Simulation summary

PBEsol gives Sn at infinite dilution in HfVB4 in P6/mmm, #191 an E_sol(Sn_Hf) of 3.74 eV, a solution energy of Sn on the Hf site at saturation of 3.74 eV and a ΔV per Sn-for-Hf substitution of 2.8 Å³.